Calculated properties

PET-OMAD-S (machine-learned potential) predicts that AlWCO [P3m1] has a C11 of 239.5 GPa, a C12 of 254.4 GPa, a C13 of 183.9 GPa, a C33 of 252.8 GPa and a C44 of -28.37 GPa.

GGA-PBEsol predicts that trigonal InAg [P-3m1] (remark: doubtful: the cell is unstable against strain in DFT) has a C11 of 73.97 GPa, a C12 of 63.02 GPa, a C13 of 61.64 GPa, a C33 of 107.3 GPa and a C44 of -21.93 GPa.

PET-OMat-S (machine-learned potential) gives hexagonal AlCu2Ag [P-6m2] (remark: doubtful: the cell is unstable against strain in DFT) a C11 of 79.97 GPa, a C12 of 104.0 GPa, a C13 of 75.13 GPa, a C33 of 138.3 GPa and a C44 of 31.24 GPa.

SevenNet-l3i5 (machine-learned potential) gives cubic AlMoWNi [F-43m] a C11 of 171.8 GPa, a C12 of 187.5 GPa and a C44 of 3.82 GPa.